Computed values

LiSbOS (No. 160) by GGA-PBEsol => hole effective mass m_h* harmonically averaged over directions 0.657 mₑ